Formula & Symmetry & Case & Method & Remark & Result \\
\hline
ideal fcc Au crystal & - & pulled normal to (111) at 0 K with the lateral lattice held and no shear, in its smallest cell, which allows no slip & RPBE & not checked against measurements & σ$_{ideal}$ (peak normal tensile stress) 9.9 GPa \\
NbAs & I41md & free-standing 2.95 nm thick (001) film, 20 atomic layers, unlike faces with the top one Nb-terminated, with 8.3 F atoms/nm² adsorbed in an ordered layer on the top face, 300 K, current along the more conductive in-plane <100> axis & RPBE on rescaled r2SCAN geometries & not checked against measurements & ballistic electrical conductance per unit width with a rigid -0.2 eV shift of the Fermi level 14.0 G₀/nm; ballistic electrical conductance per unit width with a rigid -0.1 eV shift of the Fermi level 12.1 G₀/nm; ballistic electrical conductance per unit width with a rigid +0.1 eV shift of the Fermi level 6.14 G₀/nm; ballistic electrical conductance per unit width with a rigid +0.2 eV shift of the Fermi level 6.67 G₀/nm \\
reaction MoH2(EtCp)2* → MoH2(cyclo[C(CH2CH2)CHCHCHCH])(EtCp)* + H* on Mo(110) precovered with 9.1 H per nm² & - & 1.75 nm² of surface per periodic cell & optB88-vdW//rev-vdW-DF2 & the same calculation in rev-vdW-DF2 missed its lab check on clean surfaces' barriers; an adsorbate's ring lies on the surface, and has nearly left its metal & forward activation barrier from the adsorbed reactant 1.03 eV \\
isolated Co adatom on a pseudomorphic Cu monolayer on Ir(111) & - & - & transition-state theory on r2SCAN+rVV10 & not checked against measurements; the added element's arrangement is assumed; the prefactor is assumed, and may be tenfold off & per-path rate constant for adatom exchange with a surface atom at 25 °C 17000 s⁻¹; per-path rate constant for adatom exchange with a surface atom at 100 °C 750000 s⁻¹; per-path rate constant for adatom exchange with a surface atom at 250 °C 5.6e+07 s⁻¹; per-path rate constant for adatom exchange with a surface atom at 400 °C 6.1e+08 s⁻¹ \\
low-density non-crystalline InGaZnO$_4$ (mass density 4.75 g/cm³) & - & O atom (neighbours Zn at 1.83 Å (which has 3 O), In at 2.15 Å (6 O), In at 2.20 Å (6 O)), undefected host, quenched structure no. 8, broadening width 1 eV, energies corrected to reproduce the experimental peak in ZnO & r2SCAN with a full core hole & such values missed their lab check; a learned potential made the glass & O K-edge XANES onset energy at σ = 0.25 Mb 530.51 eV; O K-edge XAS intensity-weighted average energy (IWAE, 528–548 eV) 538.25 eV; O K-edge NEXAFS peak position (1st of 4) 532.6 eV; position of the 2nd of 4 oxygen K-edge absorption peaks 537.5 eV; photon energy at the 3rd of 4 O K-edge absorption maxima 540.9 eV; photon energy of the 4th of 4 absorption maxima at the oxygen K edge 546.8 eV \\
(111) face of Cu$_2$O with no preadsorbed species & - & etch step CF4(g) → CF3 (near the surface, with no covalent bond to it) + F (on 1 Cu), with the surface's Cu-Cu and Cu-Cu formed (CF4 breaking its C-F bond), computational cell spanning 1.24 nm² in the surface plane & transition-state theory on rev-vdW-DF2//r2SCAN+rVV10 & not checked against measurements; the surface is metastable, as it has a lower form & log₁₀[r(1 Torr, 25 °C)/s⁻¹] for reaction from the gas phase (r per free site) -19.0; log₁₀[r(1 Torr, 250 °C)/s⁻¹] for reaction from the gas phase (r per free site) -8.9; log₁₀[r(1 Torr, 600 °C)/s⁻¹] for reaction from the gas phase (r per free site) -3.3; decadic logarithm of the barrier-crossing rate constant in s⁻¹ from the adsorbed state at 25 °C -10.9; decadic logarithm of the barrier-crossing rate constant in s⁻¹ from the adsorbed state at 250 °C -0.2 \\
indium gallium oxide (amorphous, 3 In per 1 Ga) & - & O atom (bonded to 3 In and 1 Ga at 1.89 to 2.37 Å), quenched structure 7, no defects & LAK on r2SCAN geometries & such values missed their lab check; a learned potential made the glass & ¹⁷O QCC (C_Q) 3.85 MHz \\
the reaction SiH2Cl2* → SiH2Cl* + Cl* on Si-terminated PtSi(011) (axes b < a < c) precovered with 17.7 Pt per nm² & - & 1.58 nm² cell & r2SCAN+rVV10//rev-vdW-DF2 & the same calculation in rev-vdW-DF2 missed its lab check on clean surfaces' barriers; an adsorbed state may be short-lived; the path may rise further; only an estimate, as no saddle converged; further bonds break past the saddle & reverse E$_a$ relative to isolated adsorbed products 0.98 eV \\